## monoclinic HgCP<sub>2</sub> (space group P2<sub>1</sub>/c)
optPBE-vdW results
volume: 25.3 Å³/atom